ordered Sn₀.₅Ge₀.₅O₂ in Cmmm, orthorhombic, (010) face, 6.6 Å film
functional: DFT-PBEsol
mean distance to the closest neighbouring atom: 1.925 angstrom
film thickness (nucleus to nucleus): 6.043 angstrom
shortest interatomic distance: 1.838 angstrom

HfSnSeS₃, 2D sheet
functional: DFT-PBEsol
mean distance to the closest neighbouring atom: 2.567 angstrom
thickness excluding van der Waals radii: 3.295 angstrom
cell parameter a: 7.256 angstrom
b: 12.81 angstrom
average distance from Se to its 3 nearest neighbors: 2.681 angstrom
average distance from S to its 3 nearest neighbors: 2.563 angstrom

Sb, (10-11)-oriented slab, about 11 Å thick, with Sn for the outermost Sb
functional: DFT-PBE
mean distance to the closest neighbouring atom: 2.934 angstrom
thickness excluding van der Waals radii: 9.140 angstrom
nearest-neighbor distance between a substituted site and the rest of the film: 2.939 angstrom

Pb2Sn4Se3Te3 in P2/m, (110) surface, 11.3 Å film
functional: DFT-PBEsol
mean distance to the closest neighbouring atom: 2.874 angstrom
film thickness (nucleus to nucleus): 10.27 angstrom
shortest interatomic distance: 2.696 angstrom

AuGaTe₂ in P3m1, trigonal, (11-20) face, 6.6 Å film
functional: DFT (LDA)
mean distance to the closest neighbouring atom: 2.623 angstrom
film thickness (nucleus to nucleus): 5.115 angstrom
shortest interatomic distance: 2.558 angstrom

InVSe4 in Pmn21, sheet, 2 layers
functional: PBE+D3(BJ)
mean distance to the closest neighbouring atom: 2.511 angstrom
thickness excluding van der Waals radii: 8.871 angstrom
mean spacing of neighbouring layers: 5.755 angstrom

AlBP₂ in Cm, monoclinic, (010) face, 5.0 Å film
functional: DFT-PBEsol
mean distance to the closest neighbouring atom: 2.032 angstrom
film thickness (nucleus to nucleus): 4.082 angstrom
shortest interatomic distance: 1.768 angstrom

MgZn2-type ZrRu₂, (10-10) face, 13.3 Å film
functional: DFT-PBEsol
mean distance to the closest neighbouring atom: 2.657 angstrom
film thickness (nucleus to nucleus): 11.89 angstrom
shortest interatomic distance: 2.400 angstrom

CuGaAl in F-43m, (110) surface, 10.1 Å film
functional: DFT-PBEsol
mean distance to the closest neighbouring atom: 2.480 angstrom
film thickness (nucleus to nucleus): 8.202 angstrom
shortest interatomic distance: 2.468 angstrom

HgP₄ in P2₁/c, monoclinic, (010) face, 7.8 Å film
functional: DFT-r2SCAN
mean distance to the closest neighbouring atom: 2.266 angstrom
film thickness (nucleus to nucleus): 6.954 angstrom
shortest interatomic distance: 2.153 angstrom

Ga₂AlAs₃ in P3m1, trigonal, (11-20) face, 10.2 Å film
functional: DFT-PBE
mean distance to the closest neighbouring atom: 2.474 angstrom
film thickness (nucleus to nucleus): 8.635 angstrom
shortest interatomic distance: 2.445 angstrom

TiPtSi2 in Pmn21, (100) surface, 8.1 Å film
functional: DFT-PBE
mean distance to the closest neighbouring atom: 2.514 angstrom
film thickness (nucleus to nucleus): 6.278 angstrom
shortest interatomic distance: 2.464 angstrom